DFT results

- Y4S2TeSeH4 [C2/m]: MN15-L electron effective mass 0.29 electron masses
- Cs2RbBi3Te2SSe3 [P1]: WC electron effective mass 0.17 electron masses
- LiAg2In3O6 (lithium silver indium oxide) [C2/m, No. 12]: DFT-r2SCAN electron effective mass 0.40 electron masses
- BaPtS6 (barium platinum sulfide) [P-1, No. 2]: MS0 (remark: doubtful) electron effective mass 0.86 electron masses
- AlBPSb [P3m1, No. 156]: DFT (LDA) electron effective mass 0.26 electron masses
- RbKZn2P2 (rubidium potassium zinc phosphide) [P-3m1, No. 164]: revTPSS electron effective mass 0.15 electron masses
- MgB2S4 [I4/m]: DFT-PBEsol electron effective mass 0.60 electron masses
- barium orthothiosilicate (Ba2SiS4) [Ama2, No. 40]: TASK (remark: doubtful) electron effective mass 0.69 electron masses
- CdB2GeO6 [R-3, No. 148]: AM05 electron effective mass 0.50 electron masses
- RbNaZnO2 (rubidium sodium zinc oxide) [I4mm, No. 107]: DFT (LDA) electron effective mass 0.48 electron masses
- RbHgF [P4/nmm]: DFT-PBEsol electron effective mass 0.17 electron masses
- ZnPSe3 [R-3, No. 148]: r²SCAN+D3(BJ) electron effective mass 0.20 electron masses